First-principles data

Compound	Space group	Theory	Result
C10H6Cl4GaNSe2	P-1	r2SCAN+rVV10	electric field gradient V_zz at N -7.57 ×10²¹ V/m²; quadrupole asymmetry parameter for nitrogen 0.17; N quadrupolar coupling constant C_Q (absolute value) 3.74 MHz; position of the highest-frequency peak in the nitrogen NQR spectrum 2.96 MHz; electric field gradient V_zz at Ga -1.94 ×10²¹ V/m²; quadrupole asymmetry parameter for gallium 0.39
Sm3Tb5N8	R-3m	r2SCAN	DOS effective mass m_d* of the conduction band 0.43 m₀; electron effective density of states (Nc) at room temperature 7.1e+18 per cm³; energy difference between the first and second conduction bands 0.00 eV; effective mass of holes 0.46 m₀; hole density-of-states effective mass 1.1 m₀; 300 K effective density of valence-band states N_V 3e+19 per cm³